Computed values

crystal	symmetry	theory	result
Cu3Au4Ga2	C2/m	DFT-r2SCAN	interband imaginary permittivity ε″ at 3 eV 8.8; interband imaginary permittivity ε″ at 5 eV 6.1
Sr2PtGe3	Fmmm	DFT-r2SCAN	reflectivity (450 nm) 41 %; reflectivity (550 nm) 42 %; reflectivity (633 nm) 38 %; reflectivity (650 nm) 38 %
MgMn5I12	C2/m	r2SCAN+U+rVV10	cell volume per atom 34.0 Å³/atom
K2AuNbSe4	Fddd	r2SCAN+rVV10	electric field gradient Vzz at K 0.46 ×10²¹ V/m²; asymmetry parameter of the electric field gradient at K 0.35; magnitude of the K quadrupole coupling constant 0.671 MHz; highest pure quadrupole resonance frequency of potassium 0.342 MHz; electric field gradient Vzz at Nb 2.47 ×10²¹ V/m²; asymmetry parameter of the electric field gradient at Nb 0.20
CsGdMo2O8	P2/c	DFT-r2SCAN	antiferromagnetic ordering temperature 0.12 K; T_MFA 0.53 K; Curie–Weiss temperature -0.67 K; spin wave (SW) bandwidth WSW 0.044 meV; maximum magnon velocity 0.027 km s⁻¹
NiMn5Cl12	C2/m	r2SCAN+U+rVV10	formation enthalpy -1.53 eV/atom
Rb2LiDyBr6	Fm-3m	r2SCAN+rVV10	me* (DOS) 3.5 m₀; effective DOS Nc (T = 300 K) 1.6e+20 per cm³; energy difference between the first and second conduction bands 0.00 eV; hole effective mass 1.5 m₀; hole density-of-states effective mass 6.3 m₀; 300 K effective density of valence-band states NV 4e+20 per cm³
La2Pd3Sb	P63/mmc	DFT-r2SCAN	interband imaginary permittivity ε″ at 0.5 eV 5.6; interband imaginary permittivity ε″ at 0.75 eV 8.4; interband imaginary permittivity ε″ at 1 eV 7.6; interband imaginary permittivity ε″ at 1.25 eV 22; interband imaginary permittivity ε″ at 1.5 eV 21; interband imaginary permittivity ε″ at 2 eV 27
Ti8C5O3	R-3m	DFT-r2SCAN	L* value 68; CIELAB a* 6; colour coordinate b* 8; chroma C* 10
Cs3KCd2Sn2	Pm	DFT-r2SCAN	formation enthalpy -0.29 eV/atom
Hf3Rh4	R-3	DFT-r2SCAN	electric field gradient Vzz at Hf -9.12 ×10²¹ V/m²; asymmetry parameter of the electric field gradient at Hf 0.53; magnitude of the Hf quadrupole coupling constant 743 MHz; highest pure quadrupole resonance frequency of hafnium 155 MHz
Ba4LuRe2O12	R-3m	DFT-r2SCAN	electric field gradient Vzz at Lu 0.49 ×10²¹ V/m²; asymmetry parameter of the electric field gradient at Lu 0.00; magnitude of the Lu quadrupole coupling constant 41.3 MHz; highest pure quadrupole resonance frequency of lutetium 8.85 MHz; electric field gradient Vzz at Re 2.13 ×10²¹ V/m²; asymmetry parameter of the electric field gradient at Re 0.00
Ca3Pt3Ge	C2/m	DFT-r2SCAN	bare Drude plasma energy 3.30 eV; smallest eigenvalue of the unscreened plasma frequency tensor 2.23 eV; energy of the lowest-lying plasmon 10.63 eV; quasi-static Q_LSPR (−ε1/ε2) at 633 nm 0.17; αs (opaque sample) 45 %; visible light transmission (VLT) through a 10 nm film 36 %
Mg2Pd3Zn4	C2/m	DFT-r2SCAN	ε′(633 nm) -10; Im(ε) at 633 nm 12
Ti8NiCu3	P4/mmm	DFT-r2SCAN	average net Bader charge per Ni atom -1.42 e; average net Bader charge per Cu atom -1.19 e
Rb2InP	Amm2	r2SCAN+rVV10	formation enthalpy -0.38 eV/atom
FeNi4Zn5	P4/mmm	DFT-r2SCAN	iron 3d density of states at the Fermi energy per eV per iron atom 0.84; nickel 3d density of states at the Fermi energy per eV per nickel atom 0.34; zinc 3d density of states at the Fermi energy per eV per zinc atom 0.012
TlSb(SO4)2	P-3	DFT-r2SCAN	energy separation ΔE to the next valence band 0.82 eV
RbNaAg2Cl4	I222	r2SCAN+rVV10	energy separation ΔE to the next valence band 1.62 eV
C10H18N2O7	Pc	r2SCAN+rVV10	single-crystal elastic constant C44 10.9 GPa; single-crystal elastic constant C55 8.8 GPa; single-crystal elastic constant C66 9.2 GPa; single-crystal elastic constant C15 -0.5 GPa; single-crystal elastic constant C25 -1.7 GPa; single-crystal elastic constant C35 -0.3 GPa
NaBa4Mn2O9	P321	r2SCAN+U	first-neighbor distance r(Mn–O) 1.81 Å; first-neighbor distance r(Na–O) 2.36 Å; first-neighbor distance r(Ba–O) 2.66 Å
La3C3Cl2	P2_1/c	DFT-r2SCAN	G-modulus 24.5 GPa; elastic modulus 63.8 GPa; ν 0.30; volumetric mass density 5.10 g/cm³; inverse volume compressibility 52.1 GPa; Ranganathan–Ostoja-Starzewski anisotropy index 0.77
Sr2RhAu	P2_1/m	DFT-r2SCAN	G-modulus 20.7 GPa; elastic modulus 53.5 GPa; ν 0.29; volumetric mass density 7.20 g/cm³; inverse volume compressibility 42.9 GPa; Ranganathan–Ostoja-Starzewski anisotropy index 0.31
Rb3As5O9	P31m	r2SCAN shifted to the HSE06 gap	refractive index perpendicular to the c axis at 589 nm 1.79; refractive index at 589 nm for light polarized along c 1.74
Sr2PdZn7	P-4m2	DFT-r2SCAN	ωp 5.31 eV; r.m.s. Fermi speed 6.77 ×10⁵ m/s; ρ0 × λ 12.6 ×10⁻¹⁶ Ω m²; lowest Drude plasma frequency 4.33 eV; highest plasma frequency ωp in any direction 5.73 eV; ρλ product along the best axis 10.5 ×10⁻¹⁶ Ω m²
Ta2W	C2/m	DFT-r2SCAN	G-modulus 70.8 GPa; elastic modulus 193 GPa; ν 0.36; volumetric mass density 17.5 g/cm³; inverse volume compressibility 233 GPa; Ranganathan–Ostoja-Starzewski anisotropy index 0.06
Cs2NaTlCl4	P2/m	r2SCAN+SOC	energy separation of the spin-split valence bands 0.00 meV; VB spin-splitting coefficient α 0.00 eV Å; spin splitting of the conduction band 0.00 meV; SOC-induced spin-splitting parameter α (conduction band) 0.00 eV Å
Sr2Bi3V3O14	P-1	DFT-r2SCAN	effective hole mass parallel to b 2.0 m₀; hole effective mass at 18° from [111] 25 m₀; hole effective mass at 24° from [10−1] 48 m₀
Co8Rh	I4/mmm	DFT-r2SCAN	nearest-neighbour Co–Co distance 2.46 Å; first-neighbor distance r(Co–Rh) 2.54 Å
ErPdPb	P-62m	DFT-r2SCAN	small-sphere absorption in water over the 400–700 nm range 15 μm²/μm³; small-sphere absorption in water over the 700–1350 nm range 3.2 μm²/μm³
Mn2AsTe2	R-3m	r2SCAN+rVV10	worst-axis resistivity scaling figure of merit ρ0 × λ 26.5 ×10⁻¹⁶ Ω m²; degree of transport spin polarisation 66 %
HfRh5Ga4	P4/mmm	DFT-r2SCAN	first-neighbor distance r(Rh–Ga) 2.58 Å; first-neighbor distance r(Hf–Rh) 2.84 Å